Mn3 N2 in R-3c, No. 167, (0001) face, film 6.8 angstroms in thickness by DFT (r2SCAN) -> calculated energy band gap 0.0 eV
Cl6 In1 Na3 in R-3, No. 148, selenium on the chlorine site (Se_Cl), 1 out of 18 by AM05 (remark: doubtful: it includes the strain energy of another functional's geometry) -> substitution energy E_sub 2.8 eV
Au2 Ge1 Sb1 in R-3m, No. 166, (11-20) face, film 7.9 angstroms in thickness by hybrid DFT (HSE06) (remark: doubtful: it includes the strain energy of another functional's geometry) -> surface energy per unit area 0.5 J/m^2
Ge2 S1 Sb4 Te7 in Pm, No. 6 by HSE12s+SOC (remark: doubtful: the gap is so narrow that the bands may be crossed or inverted) -> calculated energy band gap 0.1 eV
rock-salt ScSe in Fm-3m by optB86b-vdW -> DOS near E_F (about ±0.4 eV) 0.663 states/eV per atom
Mg5 Pd6 Sn1 in P2/m, No. 10, (001) face, film 13.2 angstroms in thickness by HSE03 -> electron work function 4.1 eV
Ga1 La1 Ni1 in P6_3/mmc, No. 194, (11-20) face, film 8.5 angstroms in thickness by hybrid DFT (HSE06) -> DOS near E_F (about ±0.2 eV) 0.601 states/eV per atom
Sr2IrO3, (100) film, about 7 Å thick (on the ordered crystal's own axes) by hybrid DFT (HSE06) -> electron work function 2.1 eV
MoPt4 in I4/m by GAM (remark: doubtful: it includes the strain energy of another functional's geometry) -> formation enthalpy -0.2 eV/atom
Ca1 O3 Sn1 in P2_1/c, No. 14 by hybrid DFT (HSE06) -> calculated largest gap near E_F 4.309 eV, calculated occupied-unoccupied gap 4.309 eV [lab value: Ca1 O3 Sn1 (orthorhombic perovskite, Pnma): band gap = 4.4 eV]
Co5 Pt4, (110)-oriented film, t_film ≈ 11 Å, surface ∥ parent {100}_cubic, outermost Co → Fe by hybrid DFT (HSE06) -> electron work function 4.7 eV
Au1 Mg2 in Pnma, No. 62, neutral magnesium-on-gold antisite (Mg_Au), 24 atoms per supercell by EV93 -> DOS near E_F (about ±0.4 eV) 0.337 states/eV per atom
Ge2 In3 Ru1 Y3 in P-62m, No. 189 by PET-OMAD-S (machine-learned potential) -> cell volume per atom 21 Å³ per atom
Cu1 In4 Mn1 Se8 in R3m, No. 160 by PBEsol+DMFT -> highest long-lived on-site d-electron moment in the paramagnetic (PM) phase 4.001 Bohr magnetons, largest instantaneous d-shell moment m_inst 4.112 Bohr magnetons
O5 V2 in Cc, No. 9, neutral oxygen monovacancy (v_O) (site 5 of 5), 28-atom supercell, V-rich conditions by DFT-PBEsol -> defect formation energy -1.3 eV
Mo5 Nb6 Ru1 in Immm, No. 71, (001) face, film 6.8 angstroms in thickness by r2SCAN+D3(BJ)-ATM -> electron work function 4.7 eV
Hf3 O4 Zr9 in R32, No. 155, sulfur on the oxygen site (S_O) (next to 3 Hf and 3 Zr), 1 out of 8 by r2SCAN+D3(BJ) -> substitution energy E_sub 2.9 eV
Au1 Fe1 Zn1 in P4/nmm, No. 129 by PBEsol+DMFT -> calculated energy band gap 0.0 eV
Ir4 Pd1 Y5 in P4/mmm, No. 123, neutral iridium monovacancy (V_Ir) (site 1 of 2), 40 atoms per supercell by MS-PBEl -> DOS near E_F (about ±0.4 eV) 0.514 states/eV per atom
Ag1 Cl1 in R3m, No. 160, (11-20) face, film 8.4 angstroms in thickness by DFT-PBEsol -> nearest-neighbor distance averaged over all atoms 2.469 Å, film thickness t from the outermost nuclear positions 6.745 Å, minimum interatomic distance 2.414 Å
Ga2 P1 Sb1 in Pmc2_1, No. 26 by PET-OMat-S (machine-learned potential) -> mixing energy relative to GaP and GaSb in the P63mc structure 45.93 meV atom⁻¹
Mg2Zn3S5 in Imm2, neutral S interstitial, 30-atom cell, from the pure elements by DFT-PBEsol -> defect formation energy 1.4 eV
MnTeMoO6 in P21212, sheet, 1 layer by DFT (r2SCAN) (remark: not the ground state) -> maximum atom-resolved spin moment 4.336 Bohr magnetons
Ge1 Mg4 Rh5 in P4/mmm, No. 123 by DFT-PBEsol -> single-crystal elastic constant C33 198.2 GPa, single-crystal elastic constant C44 75.90 GPa, Poisson's ratio (Hill) 0.288, polycrystalline longitudinal sound velocity 5.445 km/s, polycrystalline transverse sound velocity 2.972 km/s, Debye temperature Θ_D from the average sound velocity 405.8 K
Al6 Co2 Ni3 Rh1 in Amm2, No. 38, neutral aluminum-on-nickel antisite (Al_Ni) (site 2 of 3), 24 atoms per supercell by DFT (r2SCAN) -> spin polarization near E_F 3.20 %, total magnetic moment per cell 2.675 Bohr magnetons, maximum atom-resolved spin moment 0.821 Bohr magnetons
Au3 Cu1 In1 in P2_1/c, No. 14 by hybrid DFT (HSE06) -> DOS near E_F (about ±0.4 eV) 0.232 states/eV per atom
Mg1 O8 Sn3 Zn1 in Cm, No. 8, neutral oxygen monovacancy (V_O) (site 3 of 6), 26-atom cell, μ_i = μ_i(pure element) by DFT-PBEsol -> defect formation energy 3.7 eV
V2Pt2SSe7 in Pm by r2SCAN+D3(BJ) -> cell parameter a 5.909 Å, cell length b 3.575 Å, c-axis length 11.91 Å
SrScCuTe3 in Cmcm by GAM -> hole effective mass m_h* harmonically averaged over directions 0.279 m0
Br4 Mo1 in C2/m, No. 12, neutral bromine monovacancy (V_Br) (site 2 of 3), 30-atom supercell, Mo-rich conditions by rVV10 (remark: doubtful) -> defect formation energy 1.2 eV
Ba1 Ir1 Ni1 Si2 in I-4m2, No. 119, ruthenium on the iridium site (Ru_Ir), 1 out of 5 by DFT (r2SCAN) -> substitution energy E_sub 0.3 eV
L21 MnCo2Si by DFT (LDA) -> DOS near E_F (about ±0.4 eV) 0.526 states/eV per atom, spin polarization near E_F 21.28 %, maximum atom-resolved spin moment 2.869 Bohr magnetons [lab value: ordered moment = 3.57 μB (Heusler, for Mn)]